First-principles data

crystal & symmetry & system & theory & remark & result \\
\hline
a-InGaO (In:Ga = 1:2) & - & O atom (bonded to 1 In and 2 Ga; 2.73 Å from the defect) at an O vacancy (charge +2; the missing O was bonded to 3 Ga; nearest metals Ga at 2.2 Å, Ga at 2.6 Å, Ga at 2.6 Å, Ga at 3.1 Å and Ga at 3.2 Å) & r²SCAN & such values missed their lab check; a learned potential made the glass; includes a lasting rearrangement of the glass & ¹⁷O C_Q 4.06 MHz; electric field gradient asymmetry parameter 0.29 \\
HfO$_2$ on InGaZn$_4$O$_7$ (both amorphous) & - & Ga atom (bonded to 3 O at 1.84 to 1.97 Å; 1.5 Å from the defect's centre; 3.8 Å into the amorphous InGaZn4O7 from the interface) at an O vacancy (charge 0; 2.7 Å into the amorphous InGaZn4O7 from the interface) in a stack & r2SCAN ΔSCF on HSE06 geometries & atoms' shifts narrowly missed their lab check; one small model of the interface & Ga 2p BE shift vs. the same atom without the defect -0.34 eV \\
bare Pt(111) substrate & - & ordered monolayer of the thiol C10H5F17S (R-SH → RS* + ½ H2, R = 1H,1H,2H,2H-perfluorodecyl), 3 molecules/nm², 1 per cell & r2SCAN+rVV10 on rev-vdW-DF2 geometries & not checked against measurements & monolayer formation energy per molecule from the uncoated substrate and the vapor (negative values favorable) -2.59 eV; work function of the bare surface 5.84 eV \\
amorphous In-Ga-Zn-O (In:Ga:Zn = 2:1:3) & - & O atom (bonded to 2 Ga and 1 Zn; to 1 Ga and 2 Zn without the defect; 2.22 Å from the defect) at an O vacancy (charge +2; the missing O was bonded to 2 Ga and 2 Zn; nearest metals Ga at 2.1 Å, Zn at 2.2 Å, Zn at 2.4 Å, Ga at 2.4 Å and Zn at 3.2 Å) & r²SCAN & not checked against measurements; a learned potential made the glass; without the cell's charged background, about 0.2 eV higher per unit of positive charge; with the core hole its sign may differ & initial-state ΔBE(O 1s) vs. the O mean in the defect-free film 0.26 eV; O 1s binding energy shift without final-state effects, relative to the same atom in the absence of the defect 0.49 eV \\
diamond cubic Si & Fd$\bar{3}$m, #227 & Cl$_\text{i}$–Bi$_\text{Si}$ pair, total magnetic moment 0 μB for q = +2 and 1 μB for q = +1 & HISS & one charge is never the lowest (negative U); the pair isn't bound at some charges; from an extrapolated curve; such barriers missed their lab check, and real ones can be far lower & E$_b$,p (classical, CC diagram, q = +1 before capture) 0.19 eV \\
bare GaAs(110) & - & N atom (in C6H14N; bonded to 2 C, and to Ga of the surface) of the adsorbed product of the step SiH3(NiPr2) → SiH3* + NiPr2*, coverage 0.74 per nm² & r2SCAN+rVV10 & the product may have lower forms & shortest N–C bond length 1.46 Å; max. N-C bond distance 1.47 Å; N–Ga bond length to the surface 1.86 Å; height h above the top non-H atom of the adsorbate-free slab 1.7 Å \\
monoclinic HfO$_2$ & P2$_1$/c, #14 & v$_\text{O}$–Sc$_\text{Hf}$ pair, net charge +2, electron spin 1/2, host O site with 3 bonds to Hf averaging 2.08 Å, symmetry close to C1 & PBEsol on HSE06 geometries & - & net unpaired spin on all hafnium atoms combined -0.02 electrons; net unpaired spin on all oxygen atoms combined 1.03 electrons; net unpaired spin on all scandium atoms combined -0.01 electrons \\
bare germanium (001) wafer surface, 2×1 reconstructed & - & reaction AlCl3(g) → AlCl2* + Cl* (dissociative adsorption; the two halves go to the two atoms of one dimer) at whichever two nearby dimer atoms give the lowest path (bare Ge and bare Ge), 2.56 nm² surface cell & transition-state theory on RPBE//r2SCAN+rVV10 & r2SCAN+rVV10 missed its lab check on barriers; the saddle may be that of another motion & log10 of the rate coefficient in s⁻¹ for crossing the barrier out of the adsorbed state at 300 °C 8.9; log10 of the rate coefficient in s⁻¹ for crossing the barrier out of the adsorbed state at 400 °C 9.5; log10 of the rate coefficient in s⁻¹ for crossing the barrier out of the adsorbed state at 500 °C 9.9 \\
P substitution for Rh at the coincidence-lattice interface between RhAl(110) and O-terminated α-quartz SiO$_2$(0001) & - & area per solute 1.25 nm², supercell with 10:6 surface cells, rotation angle 0°, in-plane strains in SiO$_2$ of 0.9% and -1.1% & RPBE & the same calculation in r2SCAN missed its lab check; an idealized interface, with no sites tried inside the SiO2; the partner has distorted; a lower, rearranged form isn't counted; the conductor would break within itself first; the fracture surfaces are metastable; the bare oxygen-rich face may have a lower form & Δ(2γ_int) per solute atom in the Rice-Wang model, solute on the RhAl fracture surface (negative = embrittling) 1.53 eV \\
α-quartz SiO$_2$ & P3$_2$21, #154 & v$_\text{O}$–S$_\text{O}$ pair, charge -1, spin 1/2, about C1 symmetry, nucleus: Si with 4 O at 1.58 to 1.62 Å, 5.18 Å from the atom with the most spin & DD-PBE0 on HSE06 geometries & a lower, rearranged state exists; the isotropic part lacks core polarization & ²⁹Si isotropic hyperfine coupling constant -15.4 MHz; anisotropic ²⁹Si hyperfine constant b (A∥ = a + 2b) -1.26 MHz \\
wurtzite GaN & P63mc & Cd on Ga's site next to a vacancy of Ga, net spin 2 μB at charge +2 and 1 μB at charge +1 & DD-r2SCAN & the same atoms are lower as another defect & trap level E$_t$ − E$_v$ (+2/+1) 0.81 eV; trap depth E$_c$ − E$_t$ (+2/+1) 2.88 eV \\
solid Cu3(C5BrF6N2)3 (C5BrF6N2 has SMILES FC(F)(F)c1n[n-]c(C(F)(F)F)c1Br) & - & crystalline molecular solid, P21/c, 8 formula units per primitive unit cell, crystallographic disorder removed in the model & rev-vdW-DF2 & - & D$_{calc}$ 2.707 g cm⁻³; lattice parameter along the unique axis 23.612 Å \\
amorphous In-Ga oxide (In:Ga = 3:1) & - & Ga atom (neighbours O at 1.82, 1.83, 1.83 and 1.94 Å; nearest metal In at 3.06 Å; 3.17 Å from the defect) at interstitial H (charge +1; as a hydroxyl; nearest metals Ga at 2.5 Å, In at 2.5 Å, Ga at 2.7 Å, In at 2.7 Å and Ga at 3.0 Å) & HSE06 ΔSCF on r2SCAN geometries & not checked against measurements; a learned potential made the glass; includes a lasting rearrangement of the glass; without the cell's charged background, about 0.2 eV higher per unit of positive charge & Ga 2p core-level binding energy shift relative to the Ga average in the defect-free film 0.09 eV \\
tetragonal Hf$_{0.5}$Zr$_{0.5}$O$_2$ (P42/nmc) & - & polar-phase (101) in-plane lattice, ε$_∥$ = 0%, this phase in its lowest-energy epitaxial orientation, single quasirandom Hf$_{16}$Zr$_{16}$O$_{64}$ supercell & LDA & the same calculation in r2SCAN+rVV10 missed its lab check & energy referenced to the polar Pca21 film 40.8 meV per formula unit \\
Cu & Fm$\bar{3}$m, #225 & Br$_\text{i}$, another low-energy site, Br kicks out an Cu and takes its site, Br next to 9 Cu, host Cu displaced off lattice sites, 0.53 Å from the nearest ideal Cu site & r²SCAN & - & q$_{Bader}$(Br) -0.45 e; Br Bader volume 16.6 Å³ \\
bulk Y2O3 & Ia-3 & etch reaction 1/2 Y2O3(s) + 3 HCl(g) + DME(g) → YCl3(DME)(g) + 1.5 H2O(g) (DME = 1,2-dimethoxyethane) & HSE06-D3(BJ)//r2SCAN+rVV10 & only r2SCAN+rVV10 has a lab check's verdict & ΔE$_{rxn}$ per atom removed (overall reaction) -0.79 eV \\
Sn on Zn's site with added H near the interface of amorphous Al2O3 on ZnO(11-20) & - & distance from interface 1 into the ZnO: 2.3 Å & TASK & one site in one model; a metastable level in HSE06; the same calculation in HSE06 missed its lab check & (+2/+1) charge transition level above the VBM of ZnO 0.86 eV \\
a shorted capacitor of polar (Pca21) HfO2 (001) between Mo(110) electrodes & - & 8 cation planes thick, bcc Mo strained to fit the film, abrupt single-domain model, polarization counted from cubic fluorite, with 1/2 N added for each outermost cation at its top interface, at the top electrode & RPBE on r2SCAN+rVV10 geometries & the same calculation in r2SCAN+rVV10 missed its lab check; includes any change in the interface's bonding & change in electron barrier height on polarisation reversal (pointing away from the electrode minus towards it) 0.07 eV \\
N on O's site near the interface of amorphous Al2O3 on amorphous InGaZnO4 & - & 1.4 Å into the amorphous Al2O3 from interface 2, at a site bonded to 3 Al & TASK & one site in one model; includes a wider rearrangement of the stack; not converged with the cell's size; an unsure charge correction; the same calculation in HSE06 missed its lab check & effective correlation energy U_eff at charge state +4 1.68 eV; effective correlation energy U_eff at charge state +3 -1.14 eV \\
amorphous In-Ga oxide (In:Ga = 1:5) & - & In atom (bonded to 6 O; 2.78 Å from the defect) at interstitial H (charge +1; as a hydroxyl; nearest metals Ga at 2.4 Å, Ga at 2.6 Å, Ga at 2.7 Å, In at 2.8 Å and In at 2.9 Å) & HSE06 on r2SCAN geometries & such values missed their lab check, which had only other elements; a learned potential made the glass; the sign means little, as η is near 1 & ¹¹⁵In quadrupolar coupling constant C_Q 241 MHz \\
amorphous In-Ga-Zn-O (In:Ga:Zn = 1:3:2) & - & O atom (bonded to 1 In, 1 Ga and 1 Zn; 3.07 Å from the defect) at an O vacancy holding one H (charge +1; as H on metal; the missing O was bonded to 2 In and 1 Ga; nearest metals In at 1.9 Å, In at 2.1 Å, Ga at 2.8 Å, Zn at 3.3 Å and Ga at 3.4 Å) & r²SCAN & not checked against measurements; a learned potential made the glass; without the cell's charged background, about 0.2 eV higher per unit of positive charge; with the core hole its sign may differ & initial-state ΔBE(O 1s) vs. the O mean in the defect-free film -0.12 eV; O 1s binding energy shift without final-state effects, relative to the same atom in the absence of the defect 0.34 eV \\
SnO$_2$(110) (rutile, fluorinated, F coverage 9.3 nm⁻²) & - & reaction Sn(HCOO)2* + F* + HCOOH(g) → Sn(HCOO)3* + HF(g) at a top Sn atom (originally bonded to 5 O and 1 F), 1.29 nm² surface cell & rev-vdW-DF2//r2SCAN+rVV10 & not checked against measurements; a state may be metastable; sensitive to the slab's thickness & energy change on ligand uptake 0.05 eV \\
Ga–P bond cleavage in Ga(OH)$_2$(H$_2$O)-PH$_2$ (a cluster model of GaP) by H$_3$PO$_4$ in aqueous solution & - & microsolvated by 6 extra waters, 1 mol/L etchant, metal binds the entering ligand first & r2SCAN-D4/SMD//B3LYP-D4 & this method missed its lab check; the metal has fewer neighbors than in many solids, so may react far more easily than its film; the metal may hold too few waters; ωB97M-V's barriers on metals are below measured ones & overall free-energy barrier ΔG‡ (25 °C, largest climb from the reactants or any earlier minimum) 52.6 kJ/mol; base-10 logarithm of the per-bond Eyring rate in s⁻¹ at 25 °C and an etchant concentration of 1 mol L⁻¹ 3.6 \\
O vacancy with added NH near the interface of Al2O3 on Al0.25Ga0.75N(0001) & - & amorphous Al$_2$O$_3$ on Al$_{0.25}$Ga$_{0.75}$N(0001) (Ga face), interface no. 1, 0.8 Å from the interface into the Al$_2$O$_3$ & HISS & one site in one model; a metastable level in HSE06; the same calculation in HSE06 missed its lab check & (+2/+1) charge transition level above the VBM of Al$_{0.25}$Ga$_{0.75}$N 1.37 eV \\
Rh in place of one Mo atom 2.4 Å below the Si-terminated hexagonal MoSi2(10-11) surface & - & - & r2SCAN+rVV10 on rescaled rev-vdW-DF2 geometries & the same calculation in rev-vdW-DF2 missed its lab check on pure metals & Rh_Mo defect formation energy with chemical potentials from solid Rh and solid Mo -0.28 eV; energy of segregation from the corresponding site 4.6 Å deep to this site (negative if favorable) -0.67 eV \\
an adatom of Pd on free-standing monolayer 1T-PtS2 & - & - & r2SCAN+rVV10 & not checked against measurements & binding energy of the free neutral atom to the sheet (positive if bound) 2.71 eV \\
Ni(tmeda)Cl$_2$ + OH → Ni(CH$_3$N(CH$_2$)CH$_2$CH$_2$N(CH$_3$)CH$_3$)Cl$_2$ + H$_2$O (gas-phase abstraction) & - & tmeda: tetramethylethylenediamine & PBE0-D3(BJ)//ωB97X-D3(BJ) & the same calculation in ωB97M-V missed its lab check on transition metals' reaction enthalpies; spin-contaminated & enthalpy change of the reaction at 298 K -146.6 kJ/mol \\
WC (tungsten carbide) & P$\bar{6}$m2, #187 & Ta diffusion by exchange with a vacancy, W-site substitutional–vacancy pair, vacancy also on the W site & PBEsol on r2SCAN geometries & not checked against measurements; activation energies built on it missed their lab check & E$_m$ in the (001) plane 4.06 eV; E$_m$ (3D), upper bound 4.13 eV; energy of the highest solute–vacancy exchange transition state above the lowest-energy solute–vacancy pair 3.23 eV \\
SiH(CH$_3$)$_3$ + CH$_3$ → Si(CH$_3$)$_3$ + CH$_4$ (abstraction, gas phase) & - & - & r2SCAN-D4//ωB97X-D3(BJ) & - & enthalpy change of the reaction at 298 K -42.8 kJ/mol \\
one F atom on free-standing monolayer 1H-WS2 with one S vacancy in the upper face & - & where it lands from below & RPBE-D3(0) on r2SCAN+rVV10 geometries & - & total spin magnetic moment 1 μ_B \\
amorphous InGaZnO$_4$ quenched at 270 K/ps & - & O atom (bonded to 1 In and 2 Ga; 3.52 Å from the defect) at an O vacancy with one H 3.6 Å away (charge -1; as H on metal; the missing O was bonded to 2 In and 1 Ga; the metals nearest to the vacant site are Zn at 1.5 Å, In at 1.9 Å, Zn at 2.1 Å, Zn at 2.6 Å and Ga at 3.0 Å) & r²SCAN & such values missed their lab check; a learned potential made the glass; metals trap two of the electrons, and in HSE06 such forms are almost never as stable as charge +1; includes a lasting rearrangement of the glass & ¹⁷O C_Q 3.22 MHz; electric field gradient asymmetry parameter 0.38 \\
bare Al(111) & - & band of the rock of CH2 bonded to C and Ru (mixed with the rock of CH3 bonded to C; C-C stretch of CH3 bonded to C; the higher in wavenumber of 2 such; one mode per cell) at the reacting site after the step Ru(dmbd)(CO)3 → Ru(dmbd)(CO)2* + CO* (dmbd = 2,3-dimethylbutadiene), 1.1 nm² cell & r2SCAN+rVV10 & the product may have lower forms & relative weight of the specified vibration in the band 31 % \\